Simulation summary

1. SiO2 (amorphous, low density), one NH3 molecule, guest stationary in the most stable position of one cell, its centre 2.4 Å from the nearest atom of the empty glass, nearest guest–host pair N–Si at 2.03 Å: r²SCAN+rVV10 (remark: the glass is a bond-switching model) Bader charge of the molecule 0.07 e, longest bond length in the molecule 1.023 Å, largest displacement of an atom of the glass 0.31 Å, strain energy of the glass 1.04 eV
2. the reaction Ru(acac)3* + O* → Ru(acac)2* + CH3C(O)2CHC(CH3)O* on Ru(10-11), acac: acetylacetonate: rev-vdW-DF2 (remark: this method puts whole depositions too far uphill; close to its periodic image, so may depend on the cell's size) reaction energy (each species adsorbed separately) 0.18 eV